First-principles data

Mn4Fe8GeSi3 [No. 166] was studied in r2SCAN meta-GGA, where its principal component of the electric field gradient at the germanium site equals 3.04 ×10²¹ V/m², its EFG asymmetry (Ge) equals 0.00, its magnitude of the Ge quadrupole coupling constant equals 14.4 MHz and its highest nuclear quadrupole resonance frequency of germanium equals 2.40 MHz.
Within r2SCAN+U shifted to the HSE06 gap, NiGe(BO3)2 [R-3] is found to have an index of refraction at 589 nm for light polarized perpendicular to the c-axis of 1.87 and a refractive index n_c at 589 nm of 1.79.